crystal & space group & theory & remark & enthalpy of mixing ΔH$_{mix}$ from the P4/nmm end members CsBaTeF and CsSrTeF [meV/atom] \\
\hline
Cs2BaSrTe2F2 & P4mm & r2SCAN meta-GGA & doubtful: the cell and its end members may not have kept one structure & 4.898 \\